First-principles data

freestanding (101)-oriented ZrO2 thin film 8 cation layers thick, cut from the ferroelectric orthorhombic Pca2_1 phase, P ∥ c, 1 H2O(ads) per face, 37 Å² cell; one-shot HSE06 on r²SCAN+rVV10 orbitals and geometries (remark: this method missed its lab check; it may have no barrier to the lower form; sensitive to the arrangement of H; only metastable; the k-mesh can miss a band edge); bulk-referenced ionization potential of the positively polarized surface 6.81 eV; ionisation energy I from bulk Ev at the surface with negative bound charge 8.83 eV
freestanding (010)-oriented antipolar Pbca Hf0.5Zr0.5O2 thin film with a thickness of 6 cation layers, indices based on a 10.0 × 5.2 × 5.1 Å unit cell, layered Hf/Zr ordering, bare surfaces; one-shot HSE06 on r²SCAN+rVV10 orbitals and geometries (remark: this method missed its lab check; the k-mesh can miss a band edge); ionization energy from the bulk VBM at the surface with the higher vacuum level 9.86 eV; ionization energy from the bulk VBM at the surface with the lower vacuum level 8.96 eV
isolated slab with 5 metal-atom layers built from bulk P21/c HfO2 in the (-111) orientation, per face and per 44 Å² cell: 4 O exchanged, each for 2 F; r²SCAN+rVV10 (remark: the same calculation in HSE06 missed its lab check; the k-mesh can miss a band edge); IP (bulk VBM, average of both sides) 9.97 eV